Calculations on a substitutional Si impurity at the Ga site paired with a substitutional In impurity at the Ga site in monoclinic Ga2O3 (charge +1, on the Ga site with 6 O at 1.94 to 2.07 Å and the Ga site with 4 O at 1.84 to 1.87 Å, atom: Si with 4 O at 1.64 to 1.66 Å, part of the defect) with PBEsol ΔSCF on r²SCAN geometries (remark: such values missed their lab check; the frozen core may make Si's shifts 10 to 20% too large) yield a Si 2p XPS chemical shift vs. Si on the Ga site (q = +1) of -0.01 eV.